Computed values

r²SCAN on HSE06 geometries predicts that a complex of an Al-on-Ga substitution and a Li-on-Ga substitution in β-gallium sesquioxide (charge 0, spin 1, on the Ga site with 4 O at a mean 1.84 Å and the Ga site with 6 O at a mean 2.00 Å, about C1 symmetry, nucleus: O with 2 Ga at 1.89 to 2.01 Å and 1 Li at 1.96 Å, with the most spin) (remark: in a test radical the isotropic part was over 25% off the all-electron value) has an isotropic ¹⁷O hyperfine constant A_iso of -50.1 MHz and an anisotropic ¹⁷O hyperfine coupling constant b (A∥ = a + 2b) of -57.1 MHz.
DD-PBE0 on HSE06 geometries predicts that F on O's site next to Ge on Al's site in α-Al2O3 (space group R-3c) (charge -1, spin 1/2, about C1 symmetry, nucleus: O with 4 Al at 1.87 to 1.99 Å, 2.86 Å from the atom with the most spin) (remark: this charge is never the stable one) has an isotropic ¹⁷O hyperfine constant A_iso of -40.9 MHz, an anisotropic ¹⁷O hyperfine coupling constant b (A∥ = a + 2b) of -4.16 MHz, an e²qQ/h for ¹⁷O of 2.27 MHz and an integrated spin magnetization in the atom's Voronoi volume of 0.042 electrons.
r²SCAN on HSE06 geometries gives a complex of a Ga-on-Mg substitution and a Li-on-Mg substitution in periclase (magnesium monoxide) (charge +1, spin 1/2, about Cs symmetry, nucleus: O with 6 Mg at 2.08 to 2.15 Å, 2.92 Å from the atom with the most spin, mean of 2 alike) (remark: HSE06, which gave the structure, may spread the hole too far; in a test radical the isotropic part was over 25% off the all-electron value) an isotropic ¹⁷O hyperfine constant A_iso of -5.01 MHz and an anisotropic ¹⁷O hyperfine coupling constant b (A∥ = a + 2b) of -7.77 MHz.
r²SCAN on HSE06 geometries gives a complex of a C-on-O substitution and a Ti-on-Zr substitution in monoclinic zirconium(IV) oxide (space group No. 14) (charge -1, spin 1/2, on the O site with 4 Zr at a mean 2.21 Å, about C1 symmetry, nucleus: O with 1 Ti at 2.02 Å and 2 Zr at 2.06 to 2.13 Å, 2.74 Å from the atom with the most spin) (remark: this charge is never the stable one; in a test radical the isotropic part was over 25% off the all-electron value) an isotropic ¹⁷O hyperfine constant A_iso of -7.42 MHz and an anisotropic ¹⁷O hyperfine coupling constant b (A∥ = a + 2b) of -2.53 MHz.
PBEsol on HSE06 geometries predicts that a complex of a Mg-on-Hf substitution and a Ti-on-Hf substitution in monoclinic hafnium(IV) oxide (charge -1, spin 1/2, about C1 symmetry, nucleus: O with 2 Hf at 2.01 to 2.02 Å and 1 Mg at 2.09 Å, 2.7 Å from the atom with the most spin) (remark: this charge is never the stable one) has an isotropic ¹⁷O hyperfine constant A_iso of -6.77 MHz, an anisotropic ¹⁷O hyperfine coupling constant b (A∥ = a + 2b) of -15.0 MHz, an e²qQ/h for ¹⁷O of 1.61 MHz and an integrated spin magnetization in the atom's Voronoi volume of 0.097 electrons.
r²SCAN on HSE06 geometries gives a complex of antisite Si on the Hf sublattice and antisite Si on the Hf sublattice in hafnium(IV) silicate (space group No. 141) (charge +2, spin 1, about C1 symmetry, nucleus: O with 1 Si at 1.70 Å and 1 Hf at 2.36 Å, with the most spin) (remark: in a test radical the isotropic part was over 25% off the all-electron value) an isotropic ¹⁷O hyperfine constant A_iso of -44.9 MHz and an anisotropic ¹⁷O hyperfine coupling constant b (A∥ = a + 2b) of -61.1 MHz.
PBEsol on HSE06 geometries gives a complex of a C-on-Si substitution and a Zr-on-Si substitution in alpha-quartz silicon(IV) oxide (charge -1, spin 1/2, about C1 symmetry, nucleus: O with 1 C at 1.37 Å and 1 Si at 1.62 Å, 1.37 Å from the atom with the most spin) (remark: a lower, rearranged state exists) an isotropic ¹⁷O hyperfine constant A_iso of -3.64 MHz, an anisotropic ¹⁷O hyperfine coupling constant b (A∥ = a + 2b) of -14.7 MHz, an e²qQ/h for ¹⁷O of -8.14 MHz and an integrated spin magnetization in the atom's Voronoi volume of 0.082 electrons.
r²SCAN on HSE06 geometries predicts that a La-on-Zr substitution in zircon-type ZrSiO4 (charge 0, spin 1/2, about C1 symmetry, nucleus: O with 1 Si at 1.66 Å and 2 Zr at 2.21 to 2.30 Å, 2.27 Å from the atom with the most spin) (remark: the defect's images may have set the spin's place; in a test radical the isotropic part was over 25% off the all-electron value) has an isotropic ¹⁷O hyperfine constant A_iso of -62.8 MHz and an anisotropic ¹⁷O hyperfine coupling constant b (A∥ = a + 2b) of -53.8 MHz.
DD-PBE0 on HSE06 geometries gives a Ni-on-Y substitution in cubic yttrium sesquioxide (space group No. 206) (charge 0, spin 1/2, on the Y site with 6 O at a mean 2.28 Å, about Ci symmetry, nucleus: O with 1 Ni at 2.00 Å and 3 Y at 2.34 to 2.35 Å, 2.0 Å from the atom with the most spin, mean of 2 alike) an isotropic ¹⁷O hyperfine constant A_iso of -2.97 MHz, an anisotropic ¹⁷O hyperfine coupling constant b (A∥ = a + 2b) of 9.25 MHz, an e²qQ/h for ¹⁷O of -6.12 MHz and an integrated spin magnetization in the atom's Voronoi volume of -0.068 electrons.
PBEsol on HSE06 geometries predicts that a complex of an Al-on-Ti substitution and a F-on-O substitution in rutile (titanium(IV) oxide) (charge +1, spin 1/2, about C1 symmetry, nucleus: O with 3 Ti at 1.93 to 1.98 Å, 2.74 Å from the atom with the most spin, mean of 2 alike) has an isotropic ¹⁷O hyperfine constant A_iso of -2.05 MHz, an anisotropic ¹⁷O hyperfine coupling constant b (A∥ = a + 2b) of -4.92 MHz, an e²qQ/h for ¹⁷O of 0.92 MHz and an integrated spin magnetization in the atom's Voronoi volume of 0.030 electrons.
DD-PBE0 on HSE06 geometries gives a complex of a Ga-on-Ge substitution and a Ga-on-Ge substitution in rutile germanium(IV) oxide (space group No. 136) (charge 0, spin 1, about Cs symmetry, nucleus: O with 3 Ge at 1.89 to 1.90 Å, 2.61 Å from the atom with the most spin, mean of 2 alike) an isotropic ¹⁷O hyperfine constant A_iso of -2.37 MHz, an anisotropic ¹⁷O hyperfine coupling constant b (A∥ = a + 2b) of -2.82 MHz, an e²qQ/h for ¹⁷O of 7.75 MHz and an integrated spin magnetization in the atom's Voronoi volume of 0.029 electrons.
r²SCAN on HSE06 geometries gives a complex of a N-on-O substitution and a Sn-on-In substitution in bixbyite diindium trioxide (space group No. 206) (charge +1, spin 1/2, on the In site with 6 O at a mean 2.18 Å, about C1 symmetry, nucleus: O with 1 Sn at 2.11 Å and 3 In at 2.21 to 2.29 Å, 2.82 Å from the atom with the most spin) (remark: in a test radical the isotropic part was over 25% off the all-electron value) an isotropic ¹⁷O hyperfine constant A_iso of -9.44 MHz and an anisotropic ¹⁷O hyperfine coupling constant b (A∥ = a + 2b) of -8.03 MHz.
r²SCAN on HSE06 geometries predicts that a Pd-on-Zn substitution in wurtzite zinc monoxide (charge -1, spin 1/2, about Cs symmetry, nucleus: O with 3 Zn at 1.90 to 1.95 Å and 1 Pd at 2.11 Å, 2.11 Å from the atom with the most spin, mean of 2 alike) (remark: in a test radical the isotropic part was over 25% off the all-electron value) has an isotropic ¹⁷O hyperfine constant A_iso of -12.2 MHz and an anisotropic ¹⁷O hyperfine coupling constant b (A∥ = a + 2b) of -10.4 MHz.
PBEsol on HSE06 geometries gives a complex of a Ga-on-Hf substitution and the H interstitial in ordered Hf0.5Zr0.5O2 (space group No. 7) (polar orthorhombic phase, Hf and Zr in alternate (001) planes, charge +1, spin 1/2, about C1 symmetry, nucleus: O with 1 Hf at 2.02 Å, 1 Zr at 2.14 Å and 1 O at 2.27 Å, with the most spin) (remark: a lower, rearranged state exists) an isotropic ¹⁷O hyperfine constant A_iso of -25.3 MHz, an anisotropic ¹⁷O hyperfine coupling constant b (A∥ = a + 2b) of -73.3 MHz, an e²qQ/h for ¹⁷O of -7.59 MHz and an integrated spin magnetization in the atom's Voronoi volume of 0.476 electrons.
DD-PBE0 on HSE06 geometries gives a complex of a Sr-on-La substitution and the H interstitial in A-type lanthanum sesquioxide (charge -1, spin 1/2, about Cs symmetry, nucleus: O with 3 La at 2.32 to 2.41 Å, 1 Sr at 2.44 Å and 1 H at 2.47 Å, 2.47 Å from the atom with the most spin, mean of 2 alike) (remark: this charge is never the stable one) an isotropic ¹⁷O hyperfine constant A_iso of -12.6 MHz, an anisotropic ¹⁷O hyperfine coupling constant b (A∥ = a + 2b) of -10.6 MHz, an e²qQ/h for ¹⁷O of 0.56 MHz and an integrated spin magnetization in the atom's Voronoi volume of 0.060 electrons.